DFT results

| Crystal | Space group | Case | Functional | Remark | Result |
|---|---|---|---|---|---|
| Ga2InTe3 | - | neutral Te monovacancy (site 6 of 6) in a sheet, supercell size: 36 atoms | HSE03 | - | calculated max. energy gap near E_F 1.334 eV; calculated occupied-unoccupied gap 1.334 eV |
| scheelite-type CaMoO4 | I41/a | Er substituting for Ca, 1 in 4 | PBEsol | - | substitution energy E_sub -0.3 eV |
| Ba2CN2Br2 | C2/m, monoclinic | (010) surface plane, 6.9 Å thick film | HSE06 | - | average nearest-neighbor distance 2.203 Å; height difference between the highest and lowest nuclei in the film 5.205 Å; minimum nearest-neighbour distance 1.226 Å |
| Zn4S3Te | Cm | - | r²SCANh | - | calculated max. energy gap near E_F 1.993 eV; calculated occupied-unoccupied gap 1.993 eV |
| bismuth niobate (BiNbO4) | I4_1/a, tetragonal | neutral O monovacancy, vs. pure elements, 24 atoms/cell | PBEsol | - | formation energy E_f 4.9 eV |
| Ga2AlSb3 | Cmc21 | (100) surface, 13.0 Å film | HSE06 | - | average nearest-neighbor distance 2.640 Å; height difference between the highest and lowest nuclei in the film 11.31 Å; minimum nearest-neighbour distance 2.611 Å |
| In5Ga2Sn4 | C2/m | neutral In vacancy (9-fold site), 33-atom cell, from the pure elements | LDA | doubtful: it includes the strain energy of another functional's geometry | formation energy E_f 0.6 eV |
| CdPb3S2Se2 | R-3m, rhombohedral | - | HSE06 | - | ΔH_f -0.6 eV per atom |
| TiRuIrSn | I-4m2 | Bi substituting for Sn, 1 in 8 | HSE06 | - | electronic DOS in a window of about ±0.4 eV centered on the Fermi energy 0.248 states/eV per atom |
| Ga2AlAs2Sb | Pm | neutral Sb-on-As antisite (site 3 of 4), 24-atom cell, from the pure elements | PBEsol | - | formation energy E_f 0.5 eV |
| Mo5Ta | P-3m1, trigonal | (10-10) surface plane, 15.5 Å thick film | r²SCAN+D3(BJ)-ATM+SOC | - | work function 4.0 eV |
| Sn2Au2CuAg | Immm, orthorhombic | (001) surface plane, 6.8 Å thick film | rev-vdW-DF2 | doubtful | electronic DOS in a window of about ±0.2 eV centered on the Fermi energy 0.608 states/eV per atom |
| WFr2Br6 | - | (111)-oriented film, ~12 Å thick, indexed on the ordered crystal's axes, outermost Br replaced by Cl | BEEF-vdW | - | work function 3.9 eV |
| AgAuPdLa | R3m, rhombohedral | (11-20) surface plane, 6.9 Å thick film | HSE06 | - | calculated band gap 0.0 eV |
| Ti3NbHfC5 | I4mm, tetragonal | Y replacing Hf, 1 out of 5 | r²SCAN+rVV10 | - | electronic DOS in a window of about ±0.4 eV centered on the Fermi energy 0.197 states/eV per atom |
| Au8Sn | I4/mmm | (100) surface, 8.8 Å film | r²SCAN | - | surface energy σ 0.9 J m⁻² |